Formula	Space group	Case	Method	Remark	Result
V atom inserted into amorphous Ni50Zr50	-	optimized from starting points in the largest free-volume pockets, avg. over sites	r2SCAN meta-GGA	not checked against measurements; a learned potential made the glass	solution energy (against bulk V) 0.45 eV; solution energy at the easiest hop's saddle (against bulk V) 1.45 eV
ditantalum nitride (Ta2N)	P-31m	Bi_N center, lowest-energy inequivalent site	optB86b-vdW on r²SCAN geometries	not checked against measurements	solution energy (against bulk Bi and N2) 12.02 eV
tantalum nitride (TaN)	P-6m2	Sc_Ta center, element-rich limits at μ_i = μ_i(pure element) or where a vacancy formation energy reaches zero, other compounds neglected	PBEsol on r²SCAN geometries	not checked against measurements	solution energy (Ta-rich, Sc from bulk Sc) -0.09 eV; solution energy (N-rich, Sc from bulk Sc) -2.76 eV
iridium oxide (IrO2)	P42/mnm	one N atom captured by the O monovacancy, N coordination: 3 Ir + 1 O, incl. E_f of the O vacancy, μ_N from N2(g), μ_O from elemental O	PBEsol on rescaled r²SCAN geometries	not checked against measurements	solution energy (without zero-point energy) 1.72 eV; solution energy (with zero-point energy from r2SCAN) 1.77 eV
tungsten carbide (WC)	P-6m2	Au_W center, element-rich limits at μ_i = μ_i(pure element) or where a vacancy formation energy reaches zero, other compounds neglected	RPBE on r²SCAN geometries	not checked against measurements	solution energy (W-rich, Au from bulk Au) 5.39 eV; solution energy (C-rich, Au from bulk Au) 4.99 eV
vanadium nitride (VN)	P-6m2	Ga_N center	RPBE on r²SCAN geometries	not checked against measurements	solution energy (against bulk Ga and N2) 8.01 eV
IrAl	Pm-3m	Pt_Ir center	PBEsol on r²SCAN geometries	not checked against measurements	solution energy (against bulk Pt and bulk Ir) 0.41 eV
rhodium silicide (RhSi)	Pnma	Mg_i center	PBEsol on r²SCAN geometries	not checked against measurements; it pushes an atom of Si off its site	solution energy (against bulk Mg) 3.02 eV
titanium silicon carbide (Ti3SiC2)	P63/mmc	Pt_Ti center, lowest-energy inequivalent site	PBEsol on r²SCAN geometries	not checked against measurements	solution energy (against bulk Pt and bulk Ti) 2.70 eV
Mo atom inserted into amorphous Ge2As3Se5	-	total cell charge 0, mean over cells of the lowest-energy site	HSE06 on r²SCAN geometries	not checked against measurements; a learned potential made the glass; the guest binds to a flaw of the glass in some cells	solution energy (against a free Mo atom) -5.01 eV
Ti₂AlN	P6₃/mmc	bismuth atom occupying an aluminum lattice site	r2SCAN meta-GGA	not checked against measurements	solution energy (against bulk Bi and bulk Al) 1.03 eV
one Sn interstitial in porous carbon-doped oxide (SiCOH) with a methyl-to-Si ratio of 2/3	-	total cell charge 0, mean over cells of the lowest-energy site	r²SCAN+rVV10 on r²SCAN geometries	not checked against measurements; the glass is a bond-switching model	solution energy (against bulk Sn) 2.15 eV; solution energy (against a free Sn atom) -1.23 eV
Ir	Fm-3m	Os on Ir's site	r2SCAN meta-GGA	not checked against measurements	solution energy (against bulk Os) -0.01 eV
cobalt disilicide (CoSi2)	Fm-3m	Sc_Si center, element-rich limits at μ_i = μ_i(pure element) or where a vacancy formation energy reaches zero, other compounds neglected	r2SCAN meta-GGA	not checked against measurements	solution energy (Co-rich, Sc from bulk Sc) 0.06 eV; solution energy (Si-rich, Sc from bulk Sc) 0.67 eV
niobium trialuminide (NbAl3)	I4/mmm	Be_Nb center, element-rich limits at μ_i = μ_i(pure element) or where a vacancy formation energy reaches zero, other compounds neglected	RPBE on r²SCAN geometries	not checked against measurements	solution energy (Nb-rich, Be from bulk Be) 3.49 eV; solution energy (Al-rich, Be from bulk Be) 1.82 eV
purple plague (AuAl2)	Fm-3m	Si_Al center, element-rich limits at μ_i = μ_i(pure element) or where a vacancy formation energy reaches zero, other compounds neglected	r2SCAN meta-GGA	not checked against measurements	solution energy (Au-rich, Si from bulk Si) 0.21 eV; solution energy (Al-rich, Si from bulk Si) 0.93 eV
Ru2Al3	I4/mmm	Cu_Al center, lowest-energy inequivalent site, rich limits bounded by the elemental phases or spontaneous vacancy formation, competing compounds not considered	RPBE on r²SCAN geometries	not checked against measurements	solution energy (Ru-rich, Cu from bulk Cu) 0.51 eV; solution energy (Al-rich, Cu from bulk Cu) 1.63 eV
Ta4N5	I4/m	H trapped at a vacancy of Ta, H next to 1 N, including the vacancy's formation, H taken from H2 gas, removed Ta referred to the pure element	r²SCAN+rVV10 on rescaled r²SCAN geometries	not checked against measurements	solution energy (without zero-point energy) 2.14 eV; solution energy (with zero-point energy from r2SCAN) 2.30 eV
tungsten disilicide (WSi2)	I4/mmm	Fe_Si center	RPBE on r²SCAN geometries	not checked against measurements; may not be converged with the cell's size	solution energy (against bulk Fe and bulk Si) 1.55 eV
W2C	P-31m	K on W's site, rich limits set by the pure elements or spontaneous vacancies, ignoring other compounds	r2SCAN meta-GGA	not checked against measurements	solution energy (W-rich, K from bulk K) 5.27 eV; solution energy (C-rich, K from bulk K) 5.23 eV
titanium monosilicide (TiSi)	Pnma	Ir_Si center, element-rich limits at μ_i = μ_i(pure element) or where a vacancy formation energy reaches zero, other compounds neglected	optB86b-vdW on r²SCAN geometries	not checked against measurements	solution energy (Ti-rich, Ir from bulk Ir) -0.73 eV; solution energy (Si-rich, Ir from bulk Ir) 0.81 eV
zirconium nitride (ZrN)	Fm-3m	B_i center, B replaces N and the displaced N goes off-lattice (lowest-energy site), 1 N neighbours, vs. α-rhombohedral B	RPBE on rescaled r²SCAN geometries	not checked against measurements	solution energy (without zero-point energy) 3.41 eV
In atom inserted into amorphous Pd80Si20	-	optimized from starting points in the largest free-volume pockets, avg. over sites	r2SCAN meta-GGA	not checked against measurements; a learned potential made the glass	solution energy (against bulk In) -0.63 eV; solution energy at the easiest hop's saddle (against bulk In) 0.31 eV
trinickel silicide (Ni3Si)	Pm-3m	Hf_Si center	optB86b-vdW on r²SCAN geometries	not checked against measurements	solution energy (against bulk Hf and bulk Si) 0.31 eV